Computed values

crystal, symmetry, theory, result
Sc4Rh2CuAg, R-3m, DFT-r2SCAN, mean Bader charge (Sc) 1.55 e; mean Bader charge (Rh) -1.95 e; mean Bader charge (Cu) -1.11 e; mean Bader charge (Ag) -1.18 e
Ca2ZnMoN4, Pmn2_1, DFT-r2SCAN, mean Bader charge (Ca) 1.49 e; mean Bader charge (Zn) 1.10 e; mean Bader charge (Mo) 2.19 e; mean Bader charge (N) -1.57 e
Na2CeCo3F12, R-3m, r2SCAN+U, mean Bader charge (Na) 0.93 e; mean Bader charge (Ce) 2.65 e; mean Bader charge (Co) 1.53 e; mean Bader charge (F) -0.76 e
BaSr2GeO, P4/mmm, r2SCAN+rVV10, mean Bader charge (Ba) 1.18 e; mean Bader charge (Sr) 1.34 e; mean Bader charge (Ge) -2.33 e; mean Bader charge (O) -1.53 e
LaAu6Al4, P-6m2, DFT-r2SCAN, mean Bader charge (La) 1.63 e; mean Bader charge (Au) -1.40 e; mean Bader charge (Al) 1.70 e
Ag4Au4Bi, I4/mmm, DFT-r2SCAN, mean Bader charge (Ag) 0.14 e; mean Bader charge (Au) -0.25 e; mean Bader charge (Bi) 0.41 e
NaMo2O2(PO4)(P2O7), P-1, r2SCAN+U, mean Bader charge (Na) 0.92 e; mean Bader charge (Mo) 2.72 e; mean Bader charge (P) 3.90 e; mean Bader charge (O) -1.39 e
Ac2HgO2S2, P-3m1, r2SCAN+rVV10, mean Bader charge (Hg) 0.51 e; mean Bader charge (Ac) 2.19 e; mean Bader charge (O) -1.45 e; mean Bader charge (S) -0.99 e
ordered Ba0.25Sr0.5Ca0.25, Pmm2, DFT-r2SCAN, mean Bader charge (Ba) 0.49 e; mean Bader charge (Sr) 0.25 e; mean Bader charge (Ca) -0.99 e
Nb5WMn4, P4/mmm, DFT-r2SCAN, mean Bader charge (Nb) 0.73 e; mean Bader charge (W) -0.77 e; mean Bader charge (Mn) -0.72 e
Ca3Al2N4, P2_12_12_1, DFT-r2SCAN, mean Bader charge (Ca) 1.44 e; mean Bader charge (Al) 2.45 e; mean Bader charge (N) -2.30 e
CsBaF3, C2/c, DFT-r2SCAN, mean Bader charge (Cs) 0.91 e; mean Bader charge (Ba) 1.70 e; mean Bader charge (F) -0.87 e
C16H8S3, Pmn2_1, r2SCAN+rVV10, mean Bader charge (C) -0.08 e; mean Bader charge (H) 0.08 e; mean Bader charge (S) 0.20 e
Cu2Se3O6, P-1, r2SCAN+rVV10, mean Bader charge (Cu) 1.10 e; mean Bader charge (Se) 1.42 e; mean Bader charge (O) -1.08 e
Nb3Mo2Fe, Cmmm, DFT-r2SCAN, mean Bader charge (Nb) 0.63 e; mean Bader charge (Mo) -0.62 e; mean Bader charge (Fe) -0.64 e
MgTaPd14, P4/mmm, DFT-r2SCAN, mean Bader charge (Mg) 1.62 e; mean Bader charge (Ta) 1.68 e; mean Bader charge (Pd) -0.24 e
ZrNi2P2, I4/mmm, DFT-r2SCAN, mean Bader charge (Zr) 1.68 e; mean Bader charge (Ni) -0.03 e; mean Bader charge (P) -0.81 e
Sr3EuRhO6, R-3c, DFT-r2SCAN, mean Bader charge (Sr) 1.58 e; mean Bader charge (Eu) 1.85 e; mean Bader charge (Rh) 1.23 e; mean Bader charge (O) -1.31 e
Ag2Nb4O11, R-3c, DFT-r2SCAN, mean Bader charge (Ag) 0.75 e; mean Bader charge (Nb) 2.92 e; mean Bader charge (O) -1.20 e
C17H21NO, P-1, r2SCAN+rVV10, mean Bader charge (C) 0.11 e; mean Bader charge (H) 0.03 e; mean Bader charge (O) -1.24 e; mean Bader charge (N) -1.29 e
In2UTe3, C2/m, r2SCAN+rVV10, mean Bader charge (In) 0.54 e; mean Bader charge (U) 1.68 e; mean Bader charge (Te) -0.92 e
RbInBr6, P1, r2SCAN+rVV10, mean Bader charge (Rb) 0.87 e; mean Bader charge (In) 1.45 e; mean Bader charge (Br) -0.39 e
Al6(BO3)5F3, P6_3/m, DFT-r2SCAN, mean Bader charge (Al) 2.61 e; mean Bader charge (B) 2.43 e; mean Bader charge (O) -1.67 e; mean Bader charge (F) -0.90 e
Ca2Cu3AgSb4, P-4m2, DFT-r2SCAN, mean Bader charge (Ca) 1.46 e; mean Bader charge (Cu) -0.14 e; mean Bader charge (Ag) -0.24 e; mean Bader charge (Sb) -0.57 e
Pd5Cu2Sn, I4/mmm, DFT-r2SCAN, mean Bader charge (Pd) -0.27 e; mean Bader charge (Cu) 0.24 e; mean Bader charge (Sn) 0.85 e
KH2C10O8S4, P-1, DFT-r2SCAN, mean Bader charge (K) 0.91 e; mean Bader charge (H) 0.66 e; mean Bader charge (C) 0.59 e; mean Bader charge (O) -1.25 e; mean Bader charge (S) 0.47 e
NaCa2IO6, P2_1/c, DFT-r2SCAN, mean Bader charge (Na) 0.88 e; mean Bader charge (Ca) 1.63 e; mean Bader charge (I) 3.65 e; mean Bader charge (O) -1.30 e
RaPtTeO6, P312, DFT-r2SCAN, mean Bader charge (Ra) 1.75 e; mean Bader charge (Pt) 1.63 e; mean Bader charge (Te) 3.32 e; mean Bader charge (O) -1.12 e
C18H16O5S, P-1, r2SCAN+rVV10, mean Bader charge (C) 0.19 e; mean Bader charge (H) 0.08 e; mean Bader charge (O) -1.22 e; mean Bader charge (S) 1.32 e
C16H13ClN2S, P-1, r2SCAN+rVV10, mean Bader charge (C) 0.13 e; mean Bader charge (H) 0.04 e; mean Bader charge (N) -1.30 e; mean Bader charge (S) 0.23 e; mean Bader charge (Cl) -0.25 e
Y4In3Al, P4/mmm, DFT-r2SCAN, mean Bader charge (Y) 1.38 e; mean Bader charge (In) -1.37 e; mean Bader charge (Al) -1.41 e
Sc3Al2B2, Cmmm, DFT-r2SCAN, mean Bader charge (Sc) 1.42 e; mean Bader charge (Al) -0.70 e; mean Bader charge (B) -1.43 e